DFT results

- Sn2Si2SSe7 (P1): r2SCAN mixing energy relative to Sn4SSe7 and Si4SSe7 in the C2 structure -14.61 meV/atom